Compound	Space group	Case	Method	Remark	Calculated band gap [eV]
AlBNAs	R3m, no. 160	(0001) biaxial strain, ε$_{∥}$ = -2.25%, ε$_{⊥}$ = 0	PBE	doubtful: so small a gap may close between the k-points	0.08